Simulation summary

## In2Cu2Hf2SeS5 (space group Pm)
HSE06 results
remark: doubtful: it includes the strain energy of another functional's geometry
energy of mixing from InCuHfSe3 and InCuHfS3 in the P21/m structure: 8.381 meV/atom